First-principles data

vacuum-separated Hf0.5Zr0.5O2 (111) slab containing 5 cation planes and constructed from the non-centrosymmetric orthorhombic structure (space group Pca2_1), polarization along the c axis, alternating Hf/Zr layers, per 45 Å² surface cell: 2 adsorbed H2O per side, 1 H⁺ moved from the positive to the negative side / PBEsol on r2SCAN+rVV10 geometries (remark: not checked against measurements) / surface energy (mean of both faces, relative to the crystal and free H2O at 0 K): 0.29 J/m2 / total energy referenced to the bulk monoclinic (P21/c) crystal and isolated H2O molecules at T = 0 K: 137.1 meV per cation / energy of the parent bulk crystal relative to the bulk monoclinic (P21/c) phase: 55.2 meV per cation / H2O adsorption energy per cell relative to the bare film (negative = favorable): -6.014 eV
t-ZrO2 (001) slab in vacuum (P42/nmc, 6 cation layers), indexed in a 3.6 × 3.6 × 5.2 Å basis, double-sided H2O adsorption, 4 per side per 26 Å² cell / one-shot HSE06 on r2SCAN+rVV10 orbitals and geometries (remark: the same calculation in r2SCAN+rVV10 missed its lab check; it may have no barrier to the lower form; only metastable) / surface energy (mean of both faces, relative to the crystal and free H2O at 0 K): -0.47 J/m2 / adsorption energy per H2O relative to the bare film (negative if favorable): -0.704 eV
vacuum-separated HfO2 (010) slab containing 6 cation planes and constructed from the antipolar orthorhombic structure (space group Pbca), clean surfaces, biaxial strain ε = -3%, indices of the 10.0 × 5.2 × 5.0 Å bulk cell / LDA on r2SCAN+rVV10 geometries (remark: not checked against measurements) / surface energy (mean of both faces, relative to the equally strained crystal): 2.24 J/m2 / energy with respect to strain-free monoclinic bulk (P21/c): 617.4 meV per cation / E_bulk(parent crystal, same strain) − E_bulk(monoclinic P21/c, unstrained): 66.5 meV per cation / size of the vacuum-level shift from one face to the other: 0.00 eV
free-standing (100)-cut membrane of rutile-structured TiO2 (P42/mnm) comprising 6 cationic layers, 2×2 supercell, 1 NH3 adsorbed on each surface per 54 Å² cell / one-shot HSE06 on r2SCAN+rVV10 orbitals and geometries (remark: not checked against measurements) / surface energy (mean of both faces, relative to the crystal and free NH3 at 0 K): 0.43 J/m2 / adsorption energy per NH3 relative to the bare film (negative if favorable): -1.096 eV
Si2Zr(130) surface [No. 63], outer planes as cut: Si/Zr/Si/Si at depths of 0.0/0.1/0.3/1.7 Å, axes: 3.7 × 14.8 × 3.7 Å / r2SCAN+rVV10//rev-vdW-DF2 (remark: not checked against measurements) / surface energy: 2.71 J/m2
NiSi(111) surface [No. 62], outer planes as cut: Ni/Si/Ni/Ni at depths of 0.0/0.2/1.0/1.2 Å, axes: 5.2 × 3.4 × 5.6 Å / rev-vdW-DF2 (remark: not checked against measurements; the surface reconstructs far from this termination) / surface energy (at mid-range chemical potentials): 2.54 J/m2 / surface energy (Si-poor limit): 2.46 J/m2 / surface energy (Si-rich limit): 2.61 J/m2
free-standing (101)-cut membrane of rutile-structured SnO2 (P42/mnm) comprising 6 cationic layers, surface excess of 1 O per 27 Å² on each side, as peroxo species / one-shot HSE06 on r2SCAN+rVV10 orbitals and geometries (remark: not checked against measurements) / surface energy (mean of both faces, relative to the crystal and free O2 at 0 K): 2.19 J/m2 / relative energy (bulk P42/mnm rutile plus free O2 at 0 K taken as zero): 619.6 meV per cation / adsorption energy per O atom as peroxide, relative to the bare film and O2 (negative if favorable): 0.934 eV / shift in bulk-based ionization potential from the bare-slab value (averaged over both surfaces): 0.86 eV
freestanding AlN thin film with (110) surfaces and 3 cation layers derived from the Fm-3m rocksalt structure, uncovered surfaces / one-shot HSE06 on r2SCAN+rVV10 orbitals and geometries (remark: not checked against measurements; unsure, as the film's gap is nearly or fully closed in r2SCAN+rVV10) / surface energy (mean of both faces): 3.89 J/m2 / total energy minus that of bulk wurtzite (B4, P63mc): 2174.6 meV per cation
a free-standing (100) film of 6 cation layers cut from β (C2/m) Ga2O3, indexed on a 12.2 × 3.0 × 5.8 Å cell, 2×1 cell, with 4 H2O taken up on each face per 35 Å² cell / r2SCAN+rVV10 (remark: this method missed its lab check) / surface energy (mean of both faces, relative to the crystal and free H2O at 0 K): -0.67 J/m2 / adsorption energy per H2O relative to the bare film (negative if favorable): -0.858 eV